DFT results

Task: estimate the HISS result for a Si vacancy near the interface of nitrided SiO₂ on the polar faces of 4H-SiC (6.4 Å into the 4H-SiC from interface 2, the C face, (000-1), of 4H-SiC against nitrided SiO2, at a site bonded to 4 C) (remark: one site in one model; the defect moves or rebonds away from this site; the same calculation in HSE06 missed its lab check).
Answer: (+2/+1) charge transition level above the VBM of 4H-SiC 1.52 eV, (+1/0) charge transition level above the VBM of 4H-SiC 2.30 eV and (0/-1) charge transition level above the VBM of 4H-SiC 1.95 eV